r²SCAN gives MnPtGa4 in R-3m a heat of formation of -0.30 eV atom⁻¹.
r²SCAN+rVV10 gives LiTl2CuSiTe4 in P1 a mass per unit volume of 6.71 g/cm³, an energy relative to the most stable decomposition products of 24 meV per atom and a cohesive energy of 3.16 eV atom⁻¹.
r²SCAN+rVV10 gives MoO2F in P4/mbm a net magnetic moment μ of 0.00 μB per atom.
r²SCAN predicts that NiNb3N4 in Immm has a heat of formation of -1.01 eV atom⁻¹.
r²SCAN+rVV10 gives Ag2CuPO4 in P21/m a heat of formation of -1.26 eV atom⁻¹.
r²SCAN predicts that Cr7N in P4/nmm has a cell volume per atom of 12.0 Å3/atom.
r²SCAN, quasi-harmonic to first order predicts that La2Er2Mg2InAl in P-4m2 has an average linear CTE at 300 K (r2SCAN) of 12.6 ppm/K, a r2SCAN average linear TEC in the range 300–1000 K of 13.2 ppm/K, a r2SCAN Grüneisen parameter γ at 300 K of 1.26 and an αV BT (300 K, r²SCAN) of 1.86 MPa/K.
r²SCAN+rVV10 predicts that Ti2VTeSe4 in P-1 has a heat of formation of -1.15 eV atom⁻¹.